DFT results

Crystal, Symmetry, Theory, Remark, Result
CaMgGe, "P4/nmm, no. 129", DFT-r2SCAN, -, distance to the next valence band 0.00 eV
TcP2O7, P21, DFT-r2SCAN, -, nearest neighbours (P–O) 1.51 Å; nearest neighbours (Tc–O) 1.98 Å
CaRh3O4, "Pm-3n, no. 223", DFT-r2SCAN, "metallic, and in good metals electrons carry most of the heat", bulk over shear modulus 2.95; longitudinal sound speed 6.44 km/s; transverse sound speed 3.11 km/s; mean sound speed 3.50 km/s; Debye temperature 461 K; minimum lattice thermal conductivity 1.4 W/(m K)
Pd8InGa2, C2/m, DFT-r2SCAN, -, resistivity times mean free path along worst axis 16.2 ×10⁻¹⁶ Ω m²
KNa3WO5, "C2/m, no. 12", DFT-r2SCAN, -, hole mass (along a) 3.2 m_e; hole mass (along b) 26 m_e
α-ammonium dinitramide ((NH4)(N3O4)), -, r²SCAN+rVV10, -, "electrons per atom (filled shells, N 2p) 2.7; band centre from the valence band top (filled shells, N 2p) -5.94 eV; electrons per atom (filled shells, H 1s) 0.5; band centre from the valence band top (filled shells, H 1s) -6.97 eV; electrons per atom (filled shells, O 2p) 4.4; band centre from the valence band top (filled shells, O 2p) -2.89 eV"
YZnGa, "P-6m2, no. 187", DFT-r2SCAN, -, unscreened plasma energy of free electrons 5.20 eV; least unscreened plasma energy over polarisations 4.74 eV; lowest plasmon 14.03 eV; plasmonic quality −ε1/ε2 at 633 nm 0.34; sunlight absorbed by an opaque piece 45 %; daylight through a 10 nm film 40 %
Mg2SiTe4, "I-42m, no. 121", r²SCAN+rVV10, -, nearest neighbours (Si–Te) 2.52 Å; nearest neighbours (Mg–Te) 2.79 Å
SrAg2In, "P63/mmc, no. 194", DFT-r2SCAN, -, mean Bader charge (Sr) 1.41 e; mean Bader charge (Ag) -0.66 e; mean Bader charge (In) -0.09 e
Zr2RuPdSb2, "I-42d, no. 122", DFT-r2SCAN, -, electron density of states mass 1.3 m_e; effective density of conduction states at 300 K 3.9e+19 per cm³; distance to the next conduction band 0.00 eV; hole mass 0.75 m_e; hole density of states mass 2.1 m_e; effective density of valence states at 300 K 7.8e+19 per cm³
Ce2Rh2Ga, "P-1, no. 2", DFT-r2SCAN, -, plasma frequency 1.53 eV; rms Fermi velocity 1.32 ×10⁵ m/s; resistivity times mean free path 30.5 ×10⁻¹⁶ Ω m²; lowest plasma frequency 1.26 eV; highest plasma frequency 1.91 eV; resistivity times mean free path along best axis 21.5 ×10⁻¹⁶ Ω m²
MgIn2Sn3, "Cmmm, no. 65", DFT-r2SCAN, -, mean Bader charge (Mg) 1.49 e; mean Bader charge (In) 0.16 e; mean Bader charge (Sn) -0.60 e
AgCuSe2, "C2/m, no. 12", DFT-r2SCAN, -, absorption of a small sphere in water (400 to 700 nm) 31 μm²/μm³; absorption of a small sphere in water (700 to 1350 nm) 4.1 μm²/μm³
BaSm2Sc2O7, "P42/mnm, no. 136", DFT-r2SCAN, -, nearest neighbours (Sc–O) 2.06 Å; nearest neighbours (Sm–O) 2.24 Å; nearest neighbours (Ba–O) 2.73 Å
C15H10BrClO3S, P-1, r²SCAN+rVV10, -, distance to the next valence band 0.18 eV
Y3ScIr8, R3m, DFT-r2SCAN, -, mean Bader charge (Y) 1.74 e; mean Bader charge (Sc) 1.66 e; mean Bader charge (Ir) -0.86 e
ZnFe2F6, "P42/mnm, no. 136", r²SCAN+U, -, bulk modulus 113 GPa
Zr2Ti2BiAs, "I4mm, no. 107", DFT-r2SCAN, -, resistivity times mean free path along worst axis 63.3 ×10⁻¹⁶ Ω m²
Sr6P2ON, C2/m, r²SCAN+rVV10, -, reflectance (450 nm) 26 %; reflectance (550 nm) 18 %; reflectance (633 nm) 13 %; reflectance (650 nm) 12 %
Zr4AsN2S, "P-6m2, no. 187", DFT-r2SCAN, "metallic, and in good metals electrons carry most of the heat", electronic thermal conductivity by Wiedemann Franz at 300 K 19 W/(m K); bulk over shear modulus 1.76; longitudinal sound speed 6.82 km/s; transverse sound speed 3.88 km/s; mean sound speed 4.31 km/s; Debye temperature 516 K; minimum lattice thermal conductivity 1.3 W/(m K)
Rb2AgCdCl5, Cmc21, r²SCAN+rVV10, -, volume 27.4 Å³/atom
Sr2EuPtO6, P21/c, DFT-r2SCAN, -, site moments (Eu) 5.89 μB; site moments (Pt) -0.32 μB
Cs2Pr2ZrSe6, "C2/m, no. 12", r²SCAN+rVV10, 4f levels left out, calculated band gap 1.80 eV
Ga-jadeite (NaGaSi2O6), -, DFT-r2SCAN, -, mean electron effective mass 0.44 m_e